Computed values

We ran DFT-r2SCAN on a substitutional Sn impurity at the Al site in tetragonal AlPt3 (space group P4/mbm) (1 out of 8) (remark: doubtful: the cells may differ in a second way, such as a distortion that only some of them made, so their differences needn't come from the stated change) and found that its average distance from the dopant site to its 10 nearest neighbors is 2.789 Å.

We ran DFT-HSE06 on Ba substituting for Sr in LiSrBi (space group Pnma) (1 in 8) and found that its ΔE_sub is -0.01 eV.

When neutral Cr on the Ti site in ordered Hf0.5Ti0.5Cr2 (space group F-43m) (24-atom simulation cell) is calculated with r2SCAN+rVV10, the near-Fermi-level density of states (DOS, window half-width ≈ 0.4 eV) is 0.635 states/eV per atom.

We ran DFT-r2SCAN on a neutral Li interstitial in Cs3Li2Br5 (space group Imm2) (30-atom cell) and found that its total magnetic moment per cell is 1 Bohr magnetons and its largest atomic spin magnetic moment is 0.114 Bohr magnetons.